Calculated properties

clean TiN(100), Al atom (in CH3AlCl; bonded to C and Cl, and to N and Ti of the surface) of the adsorbed product of the step AlMe2Cl → AlMeCl* + Me*, adsorption density 0.86 nm⁻² by PBEsol ΔSCF on r2SCAN+rVV10 geometries (remark: not checked against measurements; the program warned about the relaxation's electronic state; the product may have lower forms) → ΔBE(Al 2p3/2) vs. Al bonded to 2 C and Cl in AlMe2Cl(g) (adsorbate-free surface work function added) -4.51 eV
bare Cu2O(111), Al atom (in C4H10AlO; bonded to O and C, and to 2 O of the surface) of reacted AlMe2(OiPr) (split into C4H10AlO (on Cu and O) and CH3 (on O)), coverage 0.81 per nm² by HSE06 ΔSCF on r2SCAN+rVV10 geometries (remark: not checked against measurements; another termination may be more stable; the surface is metastable, as it has a lower form; includes a rearrangement of the slab; other products may be lower) → Al 2p3/2 CLS (ref. Al bonded to O and 2 C in gas-phase DMAI) -1.01 eV
clean AlN(10-10), surface Al atom (bonded to 3 N, and to N of the adsorbate; 0.1 Å above the adsorbate-free surface's top heavy atom; Al-N 1.81 to 1.93 Å, Al-adsorbate N 1.93 Å) beside reacted Sn(NMe2)4 (split into C4H12N2Sn (on Al and N), C2H6N (on Al and N) and C2H6N (on Al)), adsorption density 0.59 nm⁻² by PBEsol ΔSCF on r2SCAN+rVV10 geometries (remark: its lab check passed, but had no case like this; other products may be lower) → Al 2p3/2 binding energy shift relative to the substrate peak -0.26 eV
adsorbate-free Rh (111) facet, Al atom (in CH3Al; bonded to C, and to 3 Rh of the surface) of the adsorbed product of the step AlMe2* → AlMe* + Me* (earlier: AlMe3 monomer dissociates at its bond to Me), adsorption density 1.01 nm⁻² by PBEsol ΔSCF on r2SCAN+rVV10 geometries (remark: not checked against measurements; the product may have lower forms) → core-level Al 2p3/2 binding-energy shift (relative to Al bonded to 3 C in gaseous AlMe3, after adding the adsorbate-free surface's work function) -1.79 eV
hydroxylated monoclinic HfO2(-111) surface (2.3 terminal OH/nm², 2.3 bridging OH/nm²), Al atom (in C3H7AlO; bonded to O, and to 3 O of the surface) of the adsorbed product of the step O-H* + O-AlMe(OiPr)* → (O)2Al(OiPr)* + CH4 (earlier: AlMe2(OiPr) monomer binds at O-H and loses Me as CH4), adsorption density 0.76 nm⁻² by HSE06 ΔSCF on r2SCAN+rVV10 geometries (remark: not checked against measurements; the product may have lower forms) → Al 2p3/2 CLS (ref. Al bonded to O and 2 C in gas-phase DMAI) -0.78 eV